Simulation summary

formula  space group  case  theory  remark  substitution energy [eV]
Ti₄MoRu₃  P4/mmm, #123  Nb_Ti defect (next to 8 Ru), site fraction 1/16  PBEsol  -  0.8
ZrAgAl  P6₃/mmc, #194  Zn_Al defect, site fraction 1/12  PBEsol  -  0.3
Pt₂CuAl  P4/mmm, #123  Au_Cu defect, site fraction 1/8  optB88-vdW  doubtful: it includes the strain energy of another functional's geometry  0.8
NbTe₃  -  Zr_Nb defect in a sheet, site fraction 1/8  PET-OMat-S (machine-learned potential)  -  -0.8
Mg₂SnSiP₄  I4̄, #82  Ga_Sn defect, site fraction 1/8  r2SCAN  -  0.5
Cu₂CdGeS₃Te  Cm, #8  Cl_S defect (site 1 of 2), site fraction 1/12  LDA  doubtful: it includes the strain energy of another functional's geometry  0.2
Ti2Ni2Al  P4/mbm  Ag substituting for Ni, 1 in 12  PBEsol  -  1.4
Ta₂Si  I4/mcm, #140  W_Si defect, site fraction 1/8  r2SCAN  -  3.3
MgY₂Rh₃  P3̄m1, #164  Ir_Rh defect (next to 4 Mg and 4 Y), site fraction 1/18  r2SCAN  -  0.3
Sr₂PtPd₃  R3̄m, #166  Zn_Pt defect, site fraction 1/4  r2SCAN+rVV10  -  0.6
VNi  P4/nmm, #129  Ag_Ni defect, site fraction 1/16  rMS-RPBEl  doubtful: it includes the strain energy of another functional's geometry  1.5
tetradymite-type Bi₂Te₂Se  -  Hf_Bi defect, site fraction 1/14  HSE06+D3(BJ)  doubtful: it includes the strain energy of another functional's geometry  -1.7